Crystal	Space group	System	Functional	Remark	Result
short-circuited SrNbO3(001)/wurtzite AlN(0001)/SrNbO3(001) capacitor with NbO2-terminated electrodes	-	single-domain ferroelectric 8 cation planes thick, misfit taken up by straining cubic perovskite SrNbO3, abrupt interfaces	r2SCAN+rVV10	not checked against measurements; the electrode is strained by up to 5.7%; an electrode reconstructed	out-of-plane electric field in the film (negative if it opposes the polarization) -2.3 MV/cm
25 cation% Zr-substituted m-phase HfO2 (P21/c) with sequential dopant filling of contiguous cation layers stacked along the a direction of the polar phase	-	σ = 0, Hf24Zr8O64 supercell	r2SCAN+rVV10	-	shortest edge of the pseudocubic cell 5.099 Å; middle edge of the pseudocubic cell 5.196 Å; longest edge of the pseudocubic cell 5.267 Å
fcc Ir(100) with 7.6 × 10¹⁴ N atoms/cm², randomly deposited and annealed	-	ensemble average over 2 supercells, each 118 Å² in surface area	PBEsol + Boltzmann transport	the same calculation in r2SCAN missed its lab check	diffuseness 1 - p of electron scattering (share of drift momentum lost, 0 if specular) 0.858; added resistivity times thickness per surface of a thick film 6.30 μΩ cm nm
the reaction N2O* → N2* + O* on Ni(111)	-	-	harmonic transition-state theory on rev-vdW-DF2	this method missed its lab check on barriers	log10 of the forward rate constant in s⁻¹ (200 °C) 11.8; log10 of the forward rate constant in s⁻¹ (300 °C) 11.9; log10 of the forward rate constant in s⁻¹ (400 °C) 12.1; log10 of the backward rate constant in s⁻¹ (300 °C, per site at unit coverages) -12.4; log10 of the reaction probability per collision from the gas (300 °C) -0.1
Rh5 adsorbed on single-layer 1T-PtSe2	-	most stable cluster geometry obtained, surface reaction not included	rev-vdW-DF2	the same calculation in r2SCAN+rVV10 missed its lab check; rests on an intact structure that is metastable against reacting with the surface	binding energy per atom against isolated adatoms (positive if bound) 0.74 eV; energy to detach one atom as an isolated adatom 1.16 eV; energy per atom relative to the bulk metal 2.00 eV; binding energy per atom against free atoms (positive if bound) 4.11 eV
MgO	Fm-3m	vacancy of Mg next to a vacancy of O, in its lowest form at each charge	HSE06	the supercell may bias an open shell's anisotropy; not checked against measurements	lowest principal value of the elastic dipole (positive if it expands the crystal) (charge -1, Fermi level at the valence band top) 1.6 eV; middle principal value of the elastic dipole (positive if it expands the crystal) (charge -1, Fermi level at the valence band top) 4.6 eV; highest principal value of the elastic dipole (positive if it expands the crystal) (charge -1, Fermi level at the valence band top) 4.6 eV
SiHCl2 adsorbed on Si-terminated tetragonal MoSi2(112) precovered with 4.0 N(CH3)2 per nm²	-	simulation cell of 1.24 nm² in the surface plane	optB88-vdW//rev-vdW-DF2	the same calculation in rev-vdW-DF2 missed its lab check on clean surfaces	formation energy (against HCl(g), SiH4(g) and H2(g)) -1.99 eV
surface reaction MoF5(ads) + SiH3(ads) → MoF4(ads) + SiH3F(ads) on Si-terminated Mo3Si(110)	-	-	r2SCAN+rVV10//rev-vdW-DF2	this method puts whole depositions too far uphill; a bond is so stretched that an adsorbate may be little more than its pieces	reaction energy (each species adsorbed separately) -0.91 eV
bare Ru(0001) surface	-	reaction Hf(NEtMe)4 → Hf(NEtMe)3* + NEtMe* (Hf(NEtMe)4 = tetrakis(ethylmethylamido)hafnium) at a full inhibitor layer of butanethiol (bound by BuSH → C4H9S* + ½ H2; 5.7 per nm²), less one molecule per cell,, lateral cell area: 1.57 nm²	optB88-vdW//r2SCAN+rVV10	not checked against measurements; from a constrained structure, not a true saddle	transition-state energy (relative to the separated reactants) 4.23 eV; activation barrier (from the adsorbed state) 5.24 eV; shift of the transition-state energy by the inhibitor (inhibited less uninhibited surface, each at its best site) 6.54 eV
SiCl4 on Ge(100)(2×1) with a single OH and a single H on each dimer, the OH groups aligned on one side of the row	-	coverage 0.78 per nm², reacted: split into SiOHCl3 (with OH from the surface, unbound) and Cl (on Ge), 1 Si-Cl bond opened	HSE06-D3//r2SCAN+rVV10	not checked against measurements; other products may be lower	reactive adsorption energy from the gas (negative if exothermic) -1.65 eV
SiMe3(NMe2) adsorbed on bare monoclinic WO3(001)	-	adsorbed without dissociation, 0.92/nm²	r2SCAN+rVV10	-	deformation energy of the surface 0.45 eV; deformation energy of the adsorbate 0.38 eV; interaction energy of the deformed adsorbate and surface -1.78 eV; nonlocal dispersion term of the adsorption energy -0.66 eV
clean Cu(111) surface after uptake of 18.2 Cl atoms/nm²	-	reaction HCl(g) → Cl(surface) + 1/2 H2(g), lateral cell area of 0.66 nm²	RPBE//r2SCAN+rVV10	r2SCAN+rVV10 missed its lab check; a rebuilt layer, which a real surface needn't reach; r2SCAN+rVV10's magnetism here may be an artefact	mean reaction energy (from zero up to this coverage) -0.01 eV